Simulation summary

Crystal & Space group & Functional & Remark & E − E(C2221, form 1) [meV/atom] \\
\hline
α-lead tetrafluorostannate & P4/nmm & WC & doubtful: it includes the strain energy of another functional's geometry & -13.16 \\